DFT results

| Formula | Space group | Case | Theory | Result |
|---|---|---|---|---|
| PdCo2Ta4Se12 | No. 12 | 2D slab, 2-layer | r2SCAN+D3(BJ) | mean distance to the nearest neighbour 2.447 Å; height between the outermost atoms 11.82 Å; mean spacing of the layers 6.571 Å |
| ZrAgAl | - | (100) thin film, t ≈ 11 Å, outermost Ag atoms replaced with Zn | PBEsol | mean distance to the nearest neighbour 2.737 Å; height between the outermost atoms 8.977 Å; distance from a replaced site to the nearest atom of the rest of the film 2.663 Å |
| ordered Ba0.5Ca1.5Ge | No. 26 | (110)-oriented surface, 4.3 Å thick film | HSE06 | mean distance to the nearest neighbour 3.045 Å; distance between the film's outermost nuclei 3.590 Å; shortest distance between two atoms 2.996 Å |
| Co3Ni | No. 221 | (111)-oriented surface, 10.0 Å thick film | PBEsol | mean distance to the nearest neighbour 2.411 Å; distance between the film's outermost nuclei 7.971 Å; shortest distance between two atoms 2.395 Å |